Computed values

According to DFT-r2SCAN, tetragonal Ba2BiCoO6 (space group I4/mmm) has a dNN(Co–O) of 1.84 Å, a dNN(Bi–O) of 2.09 Å and a dNN(Ba–O) of 2.91 Å.
At the DFT-r2SCAN level, tetragonal ordered AgGa0.5Al0.5S2 (space group I-4) shows a dNN(Al–S) of 2.26 Å, a dNN(Ga–S) of 2.28 Å and a dNN(Ag–S) of 2.56 Å.
According to r2SCAN+rVV10, monoclinic RhIrBr6 (space group C2) has a dNN(Ir–Br) of 2.49 Å and a dNN(Rh–Br) of 2.49 Å.
According to DFT-r2SCAN, orthorhombic Cu3PSe4 (space group Pmn21) has a dNN(P–Se) of 2.26 Å and a dNN(Cu–Se) of 2.38 Å.